With collision-limit rate theory on ωB97M-V//ωB97X-D3(BJ), we obtain for the gas-phase ligand exchange Ta(CH3)2F3 + Al(CH3)3 → Ta(CH3)3F2 + Al(CH3)2F (remark: not checked against measurements; no saddle was found, and the real rate may be far lower) an upper-bound log₁₀[k∞(100 °C)/(cm³ molec⁻¹ s⁻¹)] of -9.5, an upper-bound log₁₀[k∞(200 °C)/(cm³ molec⁻¹ s⁻¹)] of -9.5, an upper-bound log₁₀[k∞(300 °C)/(cm³ molec⁻¹ s⁻¹)] of -9.5 and an upper-bound log₁₀[k∞(400 °C)/(cm³ molec⁻¹ s⁻¹)] of -9.4. With r2SCAN+rVV10//rev-vdW-DF2, we obtain for scission of AlH₂(CH₃)* into AlH₂* and CH₃* on Al-terminated ZrAl₃ (110) in the D0₂₃ (ZrAl3-type) structure (remark: the same calculation in rev-vdW-DF2 missed its lab check; the top lies below the separated reactants or products) a transition-state energy relative to the adsorbed reactant of 0.57 eV and a transition-state energy referenced to the vapor-phase reactant of -1.90 eV. Calculations on interfacial S in the Ru(0001)/N-TiN(111) coincidence interface (N-terminated TiN) (substituting on the most compressed Ru site, one solute atom per 1.01 nm², matched at 16:13 surface cells, rotated by 13.9°, TiN strained by 0.3% and 0.3%) with r2SCAN (remark: not checked against measurements; an idealized interface, with no sites tried inside the TiN) yield an E_seg vs. substitutional solute in bulk Ru (E_seg < 0: segregation favored) of -1.56 eV. Calculations on the reaction InCl(g) → InCl* (adsorption of a growth species) on clean GaAs(001)-β2(2×4) (2.55 nm² cell) with HSE06-D3(BJ)//r2SCAN+rVV10 (remark: not checked against measurements) yield an adsorbate binding energy Eb (negative if bound) of -1.88 eV.